{"compound": "Au7 Ru1", "space_group": "No. 139", "method": "PBEsol", "volume per atom [Å3/atom]": 17}